formula & symmetry & system & theory & result \\
\hline
ordered Sc$_{0.25}$Ga$_{0.5}$Al$_{0.25}$N & #111 & at 8 GPa & GGA-PBEsol & volume 11 Å³ per atom \\
hcp Ta & P63/mmc & - & MACE-MPA-0 (machine-learned potential) & total energy with respect to the body-centered cubic phase 274.3 meV/atom \\
γ-Ca$_2$SiO$_4$ & #62 & -4.5% biaxial strain in the (001) plane & GGA-PBEsol & effective mass of electrons 0.56 m_e \\
NbCu & #166 & - & GGA-PBEsol & near-Fermi-level density of states (DOS, window half-width ≈ 0.2 eV) 0.845 states/eV per atom; average Fermi velocity 5.376 10⁵ m/s \\